Calculated properties

Calculations on a Zn atom (bonded to 4 O; 3.66 Å from the defect) (the higher in coupling of 2 such) at interstitial H (charge -1; as H on metal; nearest metals Ga at 1.6 Å, Ga at 2.1 Å, Zn at 3.3 Å, In at 3.3 Å and Ga at 3.3 Å) in amorphous InGaZnO₄ with r²SCAN (remark: such values missed their lab check; a learned potential made the glass; usually not the lowest form at this charge) yield a ⁶⁷Zn NMR quadrupolar coupling parameter C_Q of 25.8 MHz and an asymmetry parameter of the nuclear quadrupole interaction of 0.29.

Calculations on β-Ga₂O₃ (space group C2/m) doped with 6.3×10²⁰ cm⁻³ W substituting for 1.67% of the Ga (periodic neutral impurity centers of C_1h symmetry, 6 O in the first coordination shell, pristine r2SCAN lattice vectors, non-SOC calculation) with r²SCAN (remark: the same calculation in HSE06 missed its lab check; dopant states pin the Fermi level, so the carrier count is an estimate) yield a calculated change in E_g with doping (host-like valence edge to host-like conduction edge) of 0.063 eV.